Calculated properties

We ran DFT (r2SCAN) on Zn3GaAl (P63mc) and found that its a-axis length is 2.809 angstrom, its lattice constant c is 22.39 angstrom, its mass per unit volume is 6.358 g cm⁻³ and its average nearest-neighbor distance is 2.737 angstrom.

When Cu₃Al₅ (No. 25) is calculated with DFT (PBEsol), the mean atomic volume is 13.9 A^3/atom.

When AlVW (No. 156) is calculated with RPA@r2SCAN, the heat of formation is -0.13 eV atom⁻¹.

When CrIr (Pmma) is calculated with DFT (r2SCAN) (remark: without LO-TO splitting), the maximum zone-center phonon frequency (no LO-TO splitting) is 275 cm-1.

When NiY₂GeO₆ (No. 148) is calculated with hybrid DFT (HSE06), the mass per unit volume is 6.160 g cm⁻³, the average nearest-neighbor distance is 1.964 angstrom, the a-axis length is 5.435 angstrom, the lattice constant c is 12.81 angstrom and the ⟨d⟩ from the Ni site to its 6 NNs is 2.053 angstrom.

We ran optB86b-vdW on RbInO₂ (No. 160) and found that its CBM effective mass is 0.29 mₑ.

When WSi₃C₄ (No. 38) ((001) biaxial strain, ε = -1.5%) is calculated with hybrid DFT (HSE06), the mean atomic volume is 10.8 A^3/atom.

We ran DFT (r2SCAN) on Ti₃Ni₂Ga (No. 123) (in the Sc₃Ni₂Ga lattice) and found that its product of resistivity and electron mean free path, averaged over directions is 12.97 10⁻¹⁶ Ω m², its product of resistivity and electron mean free path in the ab plane is 9.762 10⁻¹⁶ Ω m² and its c-axis resistivity scaling figure of merit (ρ0λ) is 37.90 10⁻¹⁶ Ω m².